Calculated properties

At the LDA (VWN) level, MgHfPtZn [P4_2/mmc] (ε_biax = +3.6% in the (001) plane, all other strains zero) shows a density of states within about 0.2 eV of the Fermi energy of 0.493 states/eV per atom.